{"formula": "K2NaTlP2", "sg": "Ibam", "xc": "r²SCAN+rVV10", "magnetization M [μB per atom]": 0.0}
{"formula": "Pd2Tl", "sg": "P63/mmc", "xc": "r2SCAN meta-GGA", "magnetization M [μB per atom]": 0.0}
{"formula": "In2HfI6", "sg": "P-31m", "xc": "DFT-LDA", "magnetization M [μB per atom]": 0.0}
{"formula": "YScSbF", "sg": "I4/mmm", "xc": "r²SCAN+rVV10", "remark": "the magnetic order is undecided", "magnetization M [μB per atom]": 0.1}
{"formula": "FeVO3", "sg": "R3c", "xc": "r2SCAN meta-GGA", "magnetization M [μB per atom]": 0.6, "expt.": "FeVO3 (phase not stated): saturation moment per atom = 0.03 μB (4.2 K, at 11 kG, weak net moment, vibrating coil magnetometer)"}
{"formula": "VW(BO3)2", "sg": "R-3", "xc": "r²SCAN+U", "magnetization M [μB per atom]": 0.5}
{"formula": "LiFeAlF6", "sg": "C2", "xc": "r²SCAN+U", "remark": "the magnetic order is undecided", "magnetization M [μB per atom]": 0.0}
{"formula": "KCr5Te8", "sg": "C2/m", "xc": "DFT (PBE)", "magnetization M [μB per atom]": 0.2}
{"formula": "Bi2MnGaO6", "sg": "P1", "xc": "r²SCAN+U+rVV10", "magnetization M [μB per atom]": 0.4}
{"formula": "TiTaCN", "sg": "R-3m", "xc": "r2SCAN meta-GGA", "magnetization M [μB per atom]": 0.0}
{"formula": "Bi2Te3-type In2Te3", "xc": "r²SCAN+rVV10", "magnetization M [μB per atom]": 0.0}
{"formula": "LiTi4MoAl4", "sg": "P4/m", "xc": "r2SCAN meta-GGA", "magnetization M [μB per atom]": 0.0}
{"formula": "Zr3Ru3P2S", "sg": "P-62m", "xc": "DFT (PBE)", "magnetization M [μB per atom]": 0.0}
{"formula": "CaTaMoO6", "sg": "P21", "xc": "r²SCAN+U", "magnetization M [μB per atom]": 0.0}
{"formula": "Al2WO6", "sg": "P-31m", "xc": "r2SCAN meta-GGA", "magnetization M [μB per atom]": 0.0}
{"formula": "Na2ZrF6", "sg": "P-31m", "xc": "r²SCAN0", "magnetization M [μB per atom]": 0.0}
{"formula": "LiZrAs2", "sg": "P4/nmm", "xc": "r2SCAN meta-GGA", "magnetization M [μB per atom]": 0.0}
{"formula": "NaAlH4", "sg": "P21/c", "xc": "HSE06 hybrid DFT", "magnetization M [μB per atom]": 0.0}
{"formula": "pyrite-type MgSe2", "xc": "HSEsol", "magnetization M [μB per atom]": 0.0}
{"formula": "LiMg2AlTe4", "sg": "Pc", "xc": "HSE06 hybrid DFT", "magnetization M [μB per atom]": 0.0}
{"formula": "Rb2LiWBr6", "sg": "R3m", "xc": "r2SCAN meta-GGA", "magnetization M [μB per atom]": 0.0}
{"formula": "double perovskite Ba2InSbO6", "xc": "DFT (PBE)", "magnetization M [μB per atom]": 0.0}
{"formula": "LaReC2", "sg": "Pnma", "xc": "r2SCAN meta-GGA", "magnetization M [μB per atom]": 0.0}
{"formula": "Co2Ga", "sg": "P63/mmc", "xc": "DFT (PBE)", "magnetization M [μB per atom]": 0.7}